ScZrCoRu [P4mm]
functional: DFT-r2SCAN
net magnetic moment μ: 0.10 μB/atom

BaYAuSe₂S [Cmcm]
functional: r²SCAN+rVV10
Se-site Vzz: 18.0 ×10²¹ V/m²
asymmetry parameter η of the Se EFG tensor: 0.09
S-site Vzz: -6.14 ×10²¹ V/m²
asymmetry parameter η of the S EFG tensor: 0.85
absolute value of the nuclear quadrupole coupling constant of sulfur: 10.3 MHz
maximum sulfur nuclear quadrupole resonance (NQR) frequency: 5.74 MHz

SnTe₅ [P2/m]
functional: DFT-HSE06
computed band-gap energy: 0.00 eV

Ni₅GaP₂ [Immm]
functional: DFT-r2SCAN
worst-axis ρ0λ: 12.9 ×10⁻¹⁶ Ω m²

Ba₃Ga₂Al₂ [Immm]
functional: DFT-r2SCAN
net magnetic moment μ: 0.03 μB/atom

Sc₄HfN₄ [I4/m]
functional: DFT-r2SCAN
Sc 3d orbital occupancy per atom: 1.6
scandium 3d band centre (filled states only, Fermi level at zero): -3.34 eV
Hf 5d orbital occupancy per atom: 2.5
hafnium 5d band centre (filled states only, Fermi level at zero): -3.22 eV
N 2p orbital occupancy per atom: 4.2
nitrogen 2p band centre (filled states only, Fermi level at zero): -4.33 eV

K₂ZnSiSe₄ [Fddd]
functional: r²SCAN+rVV10
average Bader volume of K: 22.7 Å³
average Bader volume of Zn: 14.8 Å³
average Bader volume of Si: 8.1 Å³
average Bader volume of Se: 39.2 Å³

Cs4YAc3O8 [R-3m]
functional: DFT-r2SCAN
CBM effective mass: 0.57 m₀

SrYSe₂F [P4/nmm]
functional: DFT-r2SCAN
basal-plane hole effective mass: 0.93 m₀
hole effective mass along the c axis: 23 m₀

UMnGa₅ [P4/mmm]
functional: DFT-r2SCAN
computed fundamental gap including spin–orbit effects: 0.00 eV

La2PdAu3Ge4 [P-4m2]
functional: DFT-r2SCAN
Au 5d orbital occupancy per atom: 9.5
gold 5d band centre (filled states only, Fermi level at zero): -5.49 eV
Ge 4s orbital occupancy per atom: 1.5
germanium 4s band centre (filled states only, Fermi level at zero): -8.71 eV
Ge 4p orbital occupancy per atom: 2.9
germanium 4p band centre (filled states only, Fermi level at zero): -3.41 eV

Ca₃Cu₂Zn₂P₄ [P3̄m1]
functional: DFT-r2SCAN
energy above the hull (EAH): 0.0 meV per atom
cohesion energy: 3.71 eV atom⁻¹
crystallographic density Dx: 4.07 g cm⁻³

Ga₃AlSb₄ [P4̄3m]
functional: DFT-HSE06
computed band-gap energy: 1.06 eV

Cs3LiBr4 [Pnma]
functional: r²SCAN+rVV10
average Bader volume of Cs: 39.2 Å³
average Bader volume of Li: 3.7 Å³
average Bader volume of Br: 44.5 Å³

Sr2Cu3Zn [Fmmm]
functional: DFT-r2SCAN
remark: metallic, and in good metals electrons carry most of the heat
bulk modulus divided by modulus of rigidity: 2.38
vl: 3.77 km/s
shear wave velocity: 1.96 km/s
average elastic wave velocity vm: 2.19 km/s
θD: 230 K
amorphous limit of the lattice thermal conductivity: 0.53 W/m-K

NaAgF₅ [C2/c]
functional: DFT-r2SCAN
DOS at EF: 0.051 per eV per atom

Fe₅(PO₄)₂(P₂O₇)₂ [P2₁]
functional: r²SCAN+U
electron density-of-states effective mass: 18 m₀
Nc at 300 K: 1.9e+21 cm^-3
energy separation to the next conduction band of the same spin: 0.00 eV
exchange splitting between the conduction band minima of the two spin channels: 0.26 eV
hole DOS effective mass: 16 m₀
effective density of states in the valence band at 300 K: 1.6e+21 cm^-3

Ti3Ni2Pd2As4 [Pm]
functional: DFT-r2SCAN
mean net atomic charge of Ti from Bader analysis: 1.46 e
mean net atomic charge of Ni from Bader analysis: -0.11 e
mean net atomic charge of Pd from Bader analysis: -0.44 e
mean net atomic charge of As from Bader analysis: -0.81 e

Na₄PdP₂S₈ [P1̄]
functional: DFT-r2SCAN
mean atomic volume: 22.6 Å³ per atom

YWMnSi2 [I-4m2]
functional: DFT-r2SCAN
plasma frequency: 2.70 eV
root mean square (RMS) electron velocity on the Fermi surface: 2.94 ×10⁵ m/s
electrical resistivity times electron MFP: 21.8 ×10⁻¹⁶ Ω m²
lowest free-carrier plasma energy: 2.15 eV
largest intraband plasma frequency: 2.94 eV
figure of merit ρλ along the optimal transport axis: 19.7 ×10⁻¹⁶ Ω m²

ZrTiPd [I4mm]
functional: DFT-r2SCAN
formation enthalpy: -0.45 eV atom⁻¹

La₂Ni₃IrGa₄ [P4̄m2]
functional: DFT-r2SCAN
formation enthalpy: -0.63 eV atom⁻¹

BaPdCu₂ [R3m]
functional: DFT-r2SCAN
formation enthalpy: -0.23 eV atom⁻¹

SrLaAuTe3 [Pnma]
functional: r²SCAN+rVV10
energy above the hull (EAH): 44 meV per atom
cohesion energy: 4.37 eV atom⁻¹
crystallographic density Dx: 6.94 g cm⁻³
spin-orbit-corrected formation energy per atom: -1.448 eV atom⁻¹